compound; case; functional; total spin population on the Hf atoms [electrons]; total spin population on the O atoms [electrons]; total spin population on the Sc atoms [electrons]; total spin population on the Zr atoms [electrons]
monoclinic HfO₂; Sc_Hf-Zr_Hf, charge 0, spin 1/2, about C1 symmetry; DD-PBE0 on HSE06 geometries; -0.03; 1.04; -0.01; 0.00